Calculated properties

When a defect pair of the vacancy and a substitutional niobium dopant in Ni (at the energy minimum of the migration path) is calculated with PBEsol, the solute local moment is -0.2 μ_B and the defect-induced change in total magnetic moment is -5.0 μ_B.
When a defect pair of a vacant tantalum site and a tungsten dopant on a tantalum site in θ-TaN (at the energy minimum of the migration path) is calculated with r²SCAN (remark: not checked against measurements), the solute local moment is 0.0 μ_B and the defect-induced change in total magnetic moment is 0.6 μ_B.
We ran PBEsol on a substitutional germanium dopant in fcc Co and found that its solute local moment is -0.1 μ_B and its defect-induced change in total magnetic moment is -3.5 μ_B.
When Mo on Ag's site next to a vacancy of Ag in Ag (space group Fm-3m) (in the lowest form on its migration path) is calculated with r²SCAN, the solute local moment is 3.0 μ_B and the defect-induced change in total magnetic moment is 4.0 μ_B.